Calculated properties

Compound & Symmetry & System & Functional & Remark & Result \\
\hline
BiAc$_{2}$Li$_{4}$Na$_{2}$Sb$_{3}$ & Cm & - & PET-MAD-S 1.6 (machine-learned potential) & - & shear modulus (Hill average) 28.10 GPa; Young's modulus (Hill average) 66.17 GPa; Poisson's ratio (Hill average) 0.177; longitudinal speed of sound in a polycrystal 3.510 km/s; transverse speed of sound in a polycrystal 2.198 km/s; elastic Debye temperature 242.6 K \\
Nb$_{2}$ZrSi$_{3}$Ge$_{3}$ & C2 & - & SevenNet-l3i5 (machine-learned potential) & - & shear modulus (Hill average) 78.92 GPa; Young's modulus (Hill average) 196.1 GPa; Poisson's ratio (Hill average) 0.242; longitudinal speed of sound in a polycrystal 5.923 km/s; transverse speed of sound in a polycrystal 3.455 km/s; elastic Debye temperature 451.2 K \\
LaIr2AsSi & I4mm & - & PET-OMat-S (machine-learned potential) & - & shear modulus (Hill average) 74.96 GPa; Young's modulus (Hill average) 189.0 GPa; elastic constant C11 248.0 GPa; elastic constant C12 102.5 GPa; elastic constant C13 79.84 GPa; elastic constant C33 183.6 GPa \\
CaH2S2 & P-3m1 & - & r²SCAN+rVV10 & - & shear modulus (Hill average) 10.93 GPa; Young's modulus (Hill average) 27.96 GPa; elastic constant C11 44.61 GPa; elastic constant C12 24.15 GPa; elastic constant C13 9.61 GPa \\
Sc$_{2}$CdO$_{4}$ & Fd$\bar{3}$m & external pressure of 4 GPa & CHGNet 0.3.0 (machine-learned potential) & - & shear modulus (Hill average) 36.15 GPa; Young's modulus (Hill average) 100.4 GPa; elastic constant C11 180.4 GPa; elastic constant C12 135.1 GPa; elastic constant C44 49.44 GPa; Poisson's ratio (Hill average) 0.389 \\
MgCs$_{2}$Ge & Cmcm & - & SOGGA & - & shear modulus (Hill average) 5.77 GPa; Young's modulus (Hill average) 15.06 GPa; Poisson's ratio (Hill average) 0.305; longitudinal speed of sound in a polycrystal 2.340 km/s; transverse speed of sound in a polycrystal 1.239 km/s \\
Al$_{5}$InPSb$_{5}$ & P3m1 & in the unit cell of InGa$_{5}$PSb$_{5}$ & DFT (r2SCAN) & - & shear modulus (Hill average) 31.37 GPa; Young's modulus (Hill average) 80.18 GPa; elastic constant C11 105.3 GPa; elastic constant C12 39.53 GPa; elastic constant C13 33.06 GPa \\
Ne & Fm$\bar{3}$m & - & DFT (LDA) & - & shear modulus (Hill average) 3.63 GPa; Young's modulus (Hill average) 9.60 GPa; elastic constant C11 11.73 GPa; elastic constant C12 7.59 GPa; elastic constant C44 5.28 GPa \\
Ga$_{2}$Ir$_{3}$Nb & P4/mmm & external pressure of 5 GPa & DFT (r2SCAN) & doubtful & shear modulus (Hill average) 125.7 GPa; Young's modulus (Hill average) 328.9 GPa; elastic constant C11 475.0 GPa; elastic constant C12 163.8 GPa; Poisson's ratio (Hill average) 0.308; longitudinal speed of sound in a polycrystal 5.362 km/s \\
Ta$_{5}$PbGe$_{6}$ & Cmmm & - & PET-OMat-S (machine-learned potential) & - & shear modulus (Hill average) 20.13 GPa; Young's modulus (Hill average) 57.19 GPa; Poisson's ratio (Hill average) 0.421; longitudinal speed of sound in a polycrystal 3.635 km/s; transverse speed of sound in a polycrystal 1.345 km/s; elastic Debye temperature 169.6 K \\
BaGe$_{2}$ & I4/mmm & - & MACE-MPA-0 (machine-learned potential) & - & shear modulus (Hill average) 13.57 GPa; Young's modulus (Hill average) 37.11 GPa; energy relative to the I41/amd structure 220.2 meV/atom; Poisson's ratio (Hill average) 0.367; longitudinal speed of sound in a polycrystal 3.300 km/s; transverse speed of sound in a polycrystal 1.511 km/s \\
V$_{2}$NiCoP$_{4}$ & P$\bar{3}$m1 & - & SevenNet-l3i5 (machine-learned potential) & - & shear modulus (Hill average) 69.74 GPa; Young's modulus (Hill average) 187.0 GPa; elastic constant C11 235.5 GPa; elastic constant C12 134.6 GPa; elastic constant C13 191.6 GPa; elastic constant C33 358.4 GPa \\
Ga$_{6}$BP$_{6}$Sb & R3m & - & PET-OMat-S (machine-learned potential) & - & shear modulus (Hill average) 40.56 GPa; Young's modulus (Hill average) 102.6 GPa; elastic constant C11 123.3 GPa; elastic constant C12 43.19 GPa; elastic constant C13 42.31 GPa; elastic constant C33 155.7 GPa \\
Co2CuAl4 & I4/mmm & - & EAM (force field) & - & shear modulus (Hill average) 32.03 GPa; Young's modulus (Hill average) 86.08 GPa; elastic constant C11 121.0 GPa; elastic constant C12 71.63 GPa; elastic constant C13 83.19 GPa; elastic constant C33 108.8 GPa \\
Cu$_{6}$RhMn & Fmmm & - & MACE-MPA-0 (machine-learned potential) & - & shear modulus (Hill average) 53.25 GPa; Young's modulus (Hill average) 141.9 GPa; Poisson's ratio (Hill average) 0.332; longitudinal speed of sound in a polycrystal 4.901 km/s; transverse speed of sound in a polycrystal 2.457 km/s; elastic Debye temperature 351.8 K \\
Hg$_{3}$Mg$_{2}$SSe$_{4}$ & R3m & - & MACE-MPA-0 (machine-learned potential) & - & shear modulus (Hill average) 13.85 GPa; Young's modulus (Hill average) 37.44 GPa; elastic constant C11 66.47 GPa; elastic constant C12 33.13 GPa; elastic constant C13 27.30 GPa; elastic constant C33 69.26 GPa \\
NbO & P4/nmm & - & SevenNet-0 (machine-learned potential) & doubtful: the cell is unstable against strain in DFT & shear modulus (Hill average) 44.66 GPa; Young's modulus (Hill average) 125.1 GPa; elastic constant C11 300.8 GPa; elastic constant C12 238.3 GPa; elastic constant C13 144.3 GPa; elastic constant C33 262.1 GPa \\
ZnFe$_{3}$Ge$_{2}$ & P6/mmm & - & PET-OMat-S (machine-learned potential) & - & shear modulus (Hill average) 71.52 GPa; Young's modulus (Hill average) 179.6 GPa; elastic constant C11 242.8 GPa; elastic constant C12 87.23 GPa; elastic constant C13 47.00 GPa; elastic constant C33 255.7 GPa \\
ZnPd$_{2}$Ag & P4/mmm & input structure in space group P4/mmm & PET-MAD-S 1.6 (machine-learned potential) & - & shear modulus (Hill average) 43.53 GPa; Young's modulus (Hill average) 116.9 GPa; energy relative to the Fm-3m structure -50.39 meV/atom; Poisson's ratio (Hill average) 0.343; longitudinal speed of sound in a polycrystal 4.136 km/s; transverse speed of sound in a polycrystal 2.021 km/s \\
Pd$_{7}$Mo & I4/mmm & - & MEAM (force field) & - & shear modulus (Hill average) 55.56 GPa; Young's modulus (Hill average) 153.1 GPa; elastic constant C11 248.7 GPa; elastic constant C12 184.3 GPa; elastic constant C13 189.4 GPa; elastic constant C33 252.6 GPa \\
Co$_{5}$Cr & Amm2 & - & MEAM (force field) & - & shear modulus (Hill average) 67.66 GPa; Young's modulus (Hill average) 182.4 GPa; energy relative to the Cmmm structure -16.08 meV/atom; Poisson's ratio (Hill average) 0.348; longitudinal speed of sound in a polycrystal 5.799 km/s; transverse speed of sound in a polycrystal 2.799 km/s \\
CdAl2SnO6 & P-3m1 & - & MACE-MPA-0+D3(BJ) (machine-learned potential) & - & shear modulus (Hill average) 50.59 GPa; Young's modulus (Hill average) 133.0 GPa; elastic constant C11 254.4 GPa; elastic constant C12 118.1 GPa; elastic constant C13 104.9 GPa; elastic constant C33 99.09 GPa \\
Pb$_{4}$Sr$_{2}$I$_{11}$Br & Pm & - & rVV10 & - & shear modulus (Hill average) 7.02 GPa; Young's modulus (Hill average) 18.38 GPa; Poisson's ratio (Hill average) 0.308 \\
C$_{5}$H$_{8}$Cl$_{8}$V$_{2}$O$_{5}$ & P2$_{1}$/c & in the unit cell of C$_{5}$H$_{8}$Cl$_{8}$Nb$_{2}$O$_{5}$ & r²SCAN+D3(BJ) & - & shear modulus (Hill average) 2.23 GPa; Young's modulus (Hill average) 5.29 GPa; Poisson's ratio (Hill average) 0.187 \\
ZnCd$_{2}$Sb$_{2}$ & P3m1 & - & PET-MAD-S 1.6 (machine-learned potential) & - & shear modulus (Hill average) 13.47 GPa; Young's modulus (Hill average) 36.82 GPa; elastic constant C11 72.42 GPa; elastic constant C12 39.67 GPa; elastic constant C13 29.65 GPa; elastic constant C33 71.64 GPa \\
WGaP & C2 & - & MACE-MPA-0 (machine-learned potential) & - & shear modulus (Hill average) 68.73 GPa; Young's modulus (Hill average) 181.4 GPa; Poisson's ratio (Hill average) 0.320; longitudinal speed of sound in a polycrystal 4.853 km/s; transverse speed of sound in a polycrystal 2.499 km/s; elastic Debye temperature 343.2 K \\
Rh$_{4}$TiHf$_{3}$As$_{4}$ & Pm & - & PET-OMat-S (machine-learned potential) & - & shear modulus (Hill average) 70.98 GPa; Young's modulus (Hill average) 188.1 GPa; Poisson's ratio (Hill average) 0.325; longitudinal speed of sound in a polycrystal 4.965 km/s; transverse speed of sound in a polycrystal 2.530 km/s; elastic Debye temperature 333.9 K \\
In$_{3}$ZnMg$_{2}$Sr$_{2}$Si$_{4}$ & Cm & - & PET-OMat-S (machine-learned potential) & - & shear modulus (Hill average) 18.06 GPa; Young's modulus (Hill average) 47.92 GPa; Poisson's ratio (Hill average) 0.327; longitudinal speed of sound in a polycrystal 3.944 km/s; transverse speed of sound in a polycrystal 2.002 km/s; elastic Debye temperature 235.2 K \\
Al$_{5}$Pt & P$\bar{3}$m1 & in the unit cell of NiAl$_{5}$ & MACE-MPA-0 (machine-learned potential) & - & shear modulus (Hill average) 40.58 GPa; Young's modulus (Hill average) 110.9 GPa; elastic constant C11 198.2 GPa; elastic constant C12 117.3 GPa; elastic constant C13 106.1 GPa; elastic constant C33 187.7 GPa \\
Au$_{5}$Mo & P$\bar{6}$2m & - & EAM (force field) & - & shear modulus (Hill average) 28.08 GPa; Young's modulus (Hill average) 79.51 GPa; elastic constant C11 200.6 GPa; elastic constant C12 147.5 GPa; elastic constant C13 123.7 GPa; elastic constant C33 226.6 GPa \\
Ag$_{2}$KAsO$_{4}$ & I222 & - & DFT (PBEsol) & - & shear modulus (Hill average) 21.01 GPa; Young's modulus (Hill average) 56.32 GPa; Poisson's ratio (Hill average) 0.340; longitudinal speed of sound in a polycrystal 4.018 km/s; transverse speed of sound in a polycrystal 1.977 km/s; elastic Debye temperature 266.8 K \\
Sn$_{5}$SSe$_{4}$ & I4/m & - & PET-OMat-S (machine-learned potential) & - & shear modulus (Hill average) 22.44 GPa; Young's modulus (Hill average) 58.37 GPa; elastic constant C11 104.9 GPa; elastic constant C12 28.34 GPa; elastic constant C13 13.32 GPa; elastic constant C33 118.9 GPa \\